Calculated properties

Q: What does r2SCAN give for Sr3LaRh8 (R3m)?
A: The density of electronic states at εF is 0.99 per eV per atom.

Task: estimate the r2SCAN result for NiGaAl4 (I41/amd).
Answer: density of electronic states at εF 0.23 per eV per atom

Task: estimate the r2SCAN result for hexagonal ThCu2 (P6/mmm).
Answer: density of electronic states at εF 0.61 per eV per atom

Q: What does r2SCAN give for Sc6AgIn5 (Cmmm)?
A: The density of electronic states at εF is 0.54 per eV per atom.

Q: What does r2SCAN give for cubic HfNb2Ir (F-43m)?
A: The density of electronic states at εF is 0.78 per eV per atom.

Q: What does r2SCAN give for tetragonal TaPd9In2 (P4/mmm)?
A: The density of electronic states at εF is 0.25 per eV per atom.

Task: estimate the r2SCAN result for V12FeGa3 (Pmmm).
Answer: density of electronic states at εF 1.07 per eV per atom

Task: estimate the r2SCAN result for NbVB4 (P6/mmm).
Answer: density of electronic states at εF 0.37 per eV per atom

Task: estimate the r2SCAN result for tetragonal MgZrPd2Bi2 (I-42d).
Answer: density of electronic states at εF 0.010 per eV per atom

Task: estimate the r2SCAN result for orthorhombic Ti6InGe (Amm2).
Answer: density of electronic states at εF 0.83 per eV per atom

Q: What does r2SCAN give for hexagonal Tm5Si3C (P63/mcm)?
A: The density of electronic states at εF is 0.66 per eV per atom.

Q: What does r2SCAN give for MnCu8 (I4/mmm)?
A: The density of electronic states at εF is 0.36 per eV per atom.

Task: estimate the r2SCAN result for tetragonal Ca4LaS5 (I4/mmm).
Answer: density of electronic states at εF 0.16 per eV per atom

Q: What does r2SCAN give for tetragonal HoNi9In2 (P4/mbm)?
A: The density of electronic states at εF is 0.77 per eV per atom.

Q: What does r2SCAN give for hexagonal Zr3NiRhIrAl3 (P-6)?
A: The density of electronic states at εF is 0.45 per eV per atom.

Q: What does r2SCAN give for hexagonal ordered Ba0.5Sr0.5In2 (P-6m2)?
A: The density of electronic states at εF is 0.067 per eV per atom.

Q: What does r2SCAN give for tetragonal BaPd2F11 (I4/mcm)?
A: The density of electronic states at εF is 0.74 per eV per atom.

Q: What does r2SCAN+rVV10 give for rhombohedral Sn2Ge4Te7 (R-3m)?
A: The density of electronic states at εF is 0.40 per eV per atom.

Task: estimate the r2SCAN result for tetragonal TiNiRhGe (I-4m2).
Answer: density of electronic states at εF 0.15 per eV per atom

Task: estimate the r2SCAN result for tetragonal TiNbMoRh (P4mm).
Answer: density of electronic states at εF 0.39 per eV per atom

Task: estimate the r2SCAN result for monoclinic Y3MnGa3 (C2/m).
Answer: density of electronic states at εF 0.47 per eV per atom

Task: estimate the r2SCAN result for rhombohedral Fe6IrGe (R-3m).
Answer: density of electronic states at εF 0.63 per eV per atom

Q: What does r2SCAN give for Sr2Pd6Ge3 (P-62m)?
A: The density of electronic states at εF is 0.38 per eV per atom.

Q: What does r2SCAN give for orthorhombic Ba2TlIn (Amm2)?
A: The density of electronic states at εF is 0.26 per eV per atom.